Simulation summary

According to DFT-r2SCAN, Ba₂Hg [I4/mmm, no. 139] has a density of 5.75 g/cm³, a cohesive energy of 1.95 eV/atom and a states at Fermi level of 1.02 per eV per atom.

At the DFT-HSE06 level, thallium(I) tungstate [P3̄m1, no. 164] shows a volume of 21.1 Å³/atom.

At the r2SCAN+rVV10 level, RaCd₂As₂ [I4/mmm, no. 139] shows a net magnetic moment of 0.00 μB/atom.

At the DFT-r2SCAN level, Mg2InB3 [R-3m] shows a formation energy of -0.14 eV/atom.